Simulation summary

DFT-r2SCAN run on α-Zn3(PO4)2 in C2/c finished: modulus of rigidity (G) = 22.6 GPa, Young's modulus E = 56.6 GPa, Poisson ratio (ν) = 0.25, mass density = 3.83 g/cm³, bulk modulus = 30.1 GPa, universal anisotropy factor A_U = 2.1 [experiment: density 3.83 g/cm³ (monoclinic)]
DFT-r2SCAN run on Lu2Fe12P7 in P-6 finished: avg. Bader vol. (Lu) = 12.9 Å³, avg. Bader vol. (Fe) = 10.5 Å³, avg. Bader vol. (P) = 15.2 Å³
DFT-r2SCAN run on Y2ZrCo in Pnma finished: V_zz at the Y nucleus = -5.31 ×10²¹ V/m², asymmetry parameter of the electric field gradient at Y = 0.66, V_zz at the Zr nucleus = -4.20 ×10²¹ V/m², asymmetry parameter of the electric field gradient at Zr = 0.29, absolute value of eQV_zz/h at the zirconium nucleus = 17.9 MHz, highest pure quadrupole resonance frequency of zirconium = 5.27 MHz
DFT-r2SCAN run on BaAg(SeO4)2 in P-1 finished: ΔH_f = -1.14 eV per atom
DFT-r2SCAN run on HfRuPdGa in I-4m2 finished: CIELAB lightness L* = 75, a* (CIELAB colour) = -1, CIELAB yellow-blue coordinate b* = 2, C* (CIELAB color) = 2
DFT-r2SCAN run on Au4Al3 in I4/mmm finished: bulk elastic modulus = 129 GPa
r²SCAN+U+rVV10 run on MnSbO4 in Cmmm finished: electron effective mass along the c axis = 2.9 m_0, conduction-band effective mass along a = 24 m_0, electron effective mass m_e* along the b direction = 24 m_0
DFT-r2SCAN run on LaYCo4B4 in P4/mmm finished: Co 3d PDOS per atom integrated over occupied states = 7.8, barycentre of the filled part of the Co 3d band referenced to the Fermi energy = -2.38 eV, B 2p PDOS per atom integrated over occupied states = 2.5, barycentre of the filled part of the B 2p band referenced to the Fermi energy = -3.44 eV
DFT-r2SCAN run on Sc7Ge2Te2 in Imm2 finished: bulk elastic modulus = 78 GPa
DFT-r2SCAN run on Li3ZnGa in P2_1/m finished: CIELAB lightness L* = 72, a* (CIELAB colour) = -1, CIELAB yellow-blue coordinate b* = 1, C* (CIELAB color) = 1
DFT-HSE06 run on CrZrSbO6 in P42nm finished: maximum magnitude of the atomic-sphere moment μ(Cr) = 2.48 μ_B
r²SCAN+rVV10 run on FrYbCdTe3 in Cmcm finished: V_zz at the Fr nucleus = 10.7 ×10²¹ V/m², asymmetry parameter of the electric field gradient at Fr = 0.02, V_zz at the Cd nucleus = -5.15 ×10²¹ V/m², asymmetry parameter of the electric field gradient at Cd = 0.43
DFT-r2SCAN run on Co5Ir4 in I4/mmm finished: ρλ product along the least favorable axis = 7.08 ×10⁻¹⁶ Ω m², current spin polarization = -3 %
r²SCAN+U run on RbU(PO4)2 in P-3m1 finished: mean Bader charge on rubidium atoms = 0.92 e, mean Bader charge on uranium atoms = 3.05 e, mean Bader charge on phosphorus atoms = 3.87 e, mean Bader charge on oxygen atoms = -1.46 e
DFT-r2SCAN run on Sc6GaAs2Se3 in C2/m finished: ρλ product along the least favorable axis = 35.0 ×10⁻¹⁶ Ω m²
r²SCAN+rVV10 run on FrLiI2 in P4/nmm finished: V_zz at the Fr nucleus = 4.18 ×10²¹ V/m², asymmetry parameter of the electric field gradient at Fr = 0.00, V_zz at the Li nucleus = -0.017 ×10²¹ V/m², asymmetry parameter of the electric field gradient at Li = 0.00, absolute value of eQV_zz/h at the lithium nucleus = 0.017 MHz, highest pure quadrupole resonance frequency of lithium = 0.008 MHz
DFT-r2SCAN run on Y2Pt5Cu2Zn in P4/mbm finished: reflectance at 450 nm = 56 %, reflectance at 550 nm = 60 %, reflectance at 633 nm = 61 %, reflectance at 650 nm = 61 %
DFT-r2SCAN run on La3Mg3Pt2Au in P-62m finished: density of states at the Fermi level with spin-orbit coupling = 0.75 per eV per atom
DFT-r2SCAN run on Pr3WO6Cl3 in P6_3/m finished: energy separation between the two highest valence bands = 0.01 eV
r²SCAN+rVV10 shifted to the HSE06 gap run on InAlSb2 in P-4m2 finished: long-wavelength refractive index = 3.39, high-frequency dielectric constant ε_∞ = 11.5, index of refraction at 589 nm = 4.37, long-wavelength birefringence = 0.005, birefringence value (Δn) at λ = 589 nm = 0.048, absorption threshold for vertical transitions at α = 1 μm⁻¹ = 1.36 eV
DFT-r2SCAN run on ScB12H12 in C2/c finished: energy above hull (E_hull) = 0.0 meV/atom, cohesive energy per atom = 4.53 eV per atom, mass density = 1.31 g/cm³
DFT-r2SCAN run on MnIrS3 in R-3 finished: mean Bader charge on manganese atoms = 1.30 e, mean Bader charge on iridium atoms = 0.64 e, mean Bader charge on sulfur atoms = -0.65 e
r²SCAN+rVV10 run on Ra3CeInS6 in R-3c finished: ΔH_f = -2.07 eV per atom
r²SCAN+rVV10 run on InSn2SbSe5 in Cmc2_1 finished: CB effective mass m_n* within the layers = 0.25 m_0, m_e* (DOS) = 0.39 m_0, effective density of states in the conduction band at 300 K = 6.2e+18 per cm³, spacing of the two lowest CBs = 0.46 eV, hole eff. mass = 0.77 m_0, effective hole mass in the layer plane = 0.72 m_0